DFT (PBEsol) predicts that an ordered alloy with V on 1 of 16 Mo sites in Mo (space group Im-3m) (neutral Mo15V cell of symmetry Pm-3m, in tension along [100], other stresses relaxed) (remark: not checked against measurements; earlier instabilities weren't tested; too small to tell from the k-mesh's error) has a solute-induced relative change in the host's ideal strength in tension of -0.9 %.